## BN (F-43m, no. 216), Zn atom occupying a B lattice site, in its lowest form at each charge
HSE results
remark: not checked against measurements
lowest eigenvalue of the elastic dipole tensor in charge state 0 (positive for lattice expansion): 18.5 eV
second-largest principal component of the elastic dipole tensor for charge state 0 (positive if the defect expands the lattice): 26.9 eV
highest principal component of the elastic dipole tensor, P_max (charge state 0, positive for expansion of the host): 26.9 eV

## monoclinic HfO2 (P21/c), Lu on Hf's site, in its lowest form at each charge
r²SCAN results
remark: not checked against measurements
minimum principal component of the elastic dipole tensor, charge state -1, Fermi level at the valence band maximum (positive for expansion): 4.6 eV
middle principal elastic dipole moment at charge -1, Fermi level at VBM (sign convention: positive expands the crystal): 6.0 eV
largest principal value of the elastic dipole tensor in charge state -1 with the Fermi level at the VBM (positive for lattice expansion): 10.0 eV

## sapphire (aluminum oxide), point defect W_i, most favourable atomic arrangement for each defect charge
r²SCAN results
remark: the supercell may bias an open shell's anisotropy; not checked against measurements
minimum principal component of the elastic dipole tensor, charge state +1, Fermi level at the valence band maximum (positive for expansion): 27.9 eV
middle principal elastic dipole moment at charge +1, Fermi level at VBM (sign convention: positive expands the crystal): 31.1 eV
largest principal value of the elastic dipole tensor in charge state +1 with the Fermi level at the VBM (positive for lattice expansion): 38.4 eV

## calcium fluoride (Fm-3m), H_i-v_Ca pair, most favourable atomic arrangement for each defect charge
HSEsol results
remark: the supercell may bias an open shell's anisotropy; not checked against measurements
lowest eigenvalue of the elastic dipole tensor in charge state 0 (positive for lattice expansion): -2.8 eV
second-largest principal component of the elastic dipole tensor for charge state 0 (positive if the defect expands the lattice): 5.2 eV
highest principal component of the elastic dipole tensor, P_max (charge state 0, positive for expansion of the host): 5.4 eV

## cubic indium(III) oxide, point defect Rh_In, most favourable atomic arrangement for each defect charge
DD-r2SCAN results
remark: not checked against measurements
lowest eigenvalue of the elastic dipole tensor in charge state 0 (positive for lattice expansion): -7.7 eV
second-largest principal component of the elastic dipole tensor for charge state 0 (positive if the defect expands the lattice): -7.1 eV
highest principal component of the elastic dipole tensor, P_max (charge state 0, positive for expansion of the host): -7.1 eV

## CuAu-I ordered InGaAs2 (P-4m2), Si on Ga's site next to interstitial H, an ordered alloy, in its lowest form at each charge
DD-r2SCAN results
remark: not checked against measurements
lowest eigenvalue of the elastic dipole tensor in charge state 0 (positive for lattice expansion): -1.1 eV
second-largest principal component of the elastic dipole tensor for charge state 0 (positive if the defect expands the lattice): -0.2 eV
highest principal component of the elastic dipole tensor, P_max (charge state 0, positive for expansion of the host): 0.8 eV

## 3C-silicon carbide, v_C-N_C pair, most favourable atomic arrangement for each defect charge
DD-r2SCAN results
remark: not checked against measurements
minimum principal component of the elastic dipole tensor, charge state +1, Fermi level at the valence band maximum (positive for expansion): -16.0 eV
middle principal elastic dipole moment at charge +1, Fermi level at VBM (sign convention: positive expands the crystal): -14.0 eV
largest principal value of the elastic dipole tensor in charge state +1 with the Fermi level at the VBM (positive for lattice expansion): 8.3 eV

## cubic boron arsenide (F-43m), point defect v_As, most favourable atomic arrangement for each defect charge
HSE results
remark: the same atoms are lower as another defect; the spin is unsure; not checked against measurements
minimum principal component of the elastic dipole tensor, charge state -1, Fermi level at the valence band maximum (positive for expansion): -5.3 eV
middle principal elastic dipole moment at charge -1, Fermi level at VBM (sign convention: positive expands the crystal): -0.6 eV
largest principal value of the elastic dipole tensor in charge state -1 with the Fermi level at the VBM (positive for lattice expansion): -0.6 eV